Simulation summary

[r2SCAN] trigonal La6RhSb2 in P31m, neutral rhodium interstitial, 27-atom cell: D(E) averaged from about 0.4 eV below to about 0.4 eV above EF = 1.004 states/eV per atom
[PBEsol+D3(BJ)] Ga4Al2PSb3As2 in P1 (remark: doubtful: it includes the strain energy of another functional's geometry): ΔH_mix relative to Ga4Al2PAs5 (R3) and Ga4Al2PSb5 (R3) = 14.66 meV/atom
[HSE06] monoclinic Cd2S3TeZn2 in Pm, copper-for-zinc substitution (next to 3 S and 1 Te), 1 in 8: calculated widest band gap in the vicinity of the Fermi level = 1.571 eV, calculated energy gap between occupied and unoccupied states = 0.000 eV
[HSE06] tetragonal AgRh2Sn2 in P4/mbm, (101)-oriented surface, 11.4 Å film: D(E) averaged from about 0.2 eV below to about 0.2 eV above EF = 0.297 states/eV per atom
[HSE12] orthorhombic Al2B2Fe3 in Cmmm, (100)-oriented surface, 4.3 Å film: D(E) averaged from about 0.2 eV below to about 0.2 eV above EF = 0.152 states/eV per atom, spin polarization near the Fermi level = 11.50 %, maximum local spin moment = 3.296 μB
[LDA] tetragonal Ga2NbTa2 in P4/mbm, (100)-oriented surface, 10.3 Å film: calculated bandgap energy = 0.00 eV
[r2SCAN] tetragonal AgAl4Ni3 in P4/mmm, iron-for-nickel substitution (site 1 of 2), 1 in 12: substitutional energy = 0.73 eV
[HISS] infinite-layer CuO2Sr in P4/mmm, calcium-for-strontium substitution, 1 in 8: D(E) averaged from about 0.4 eV below to about 0.4 eV above EF = 0.136 states/eV per atom